Simulation summary

## low-cristobalite SiO₂(101) (single-silanol coverage: 4.9 nm⁻²), band of the Si-O stretch of OH bonded to Hf and Si (one mode per cell) at the reacting site after the step O-HfCl3* + H2O2 → O-HfCl2(OOH)* + HCl (earlier: HfCl4 binds at O-H and loses Cl as HCl), cell covering 1.6 square nanometres
GGA-PBEsol results
remark: not checked against measurements; the product may have lower forms; less sure, as it couples to atoms that were held
out-of-plane IR intensity per cell: 30 km/mol